Simulation summary

- ilmenite-type MgGeO3 [R-3]: MACE-MPA-0 (machine-learned potential) lowest ω_opt(Γ) (< 0 if imaginary) 184.4 cm-1
- WMoS4 [P-6m2]: rev-vdW-DF2 lowest ω_opt(Γ) (< 0 if imaginary) 30.20 cm-1
- Ti2MoNi [P4/mmm, No. 123]: MACE-MPA-0 (machine-learned potential) lowest ω_opt(Γ) (< 0 if imaginary) 120.7 cm-1
- ZrRuN2 [R-3m, No. 166]: BLYP lowest ω_opt(Γ) (< 0 if imaginary) -56.10 cm-1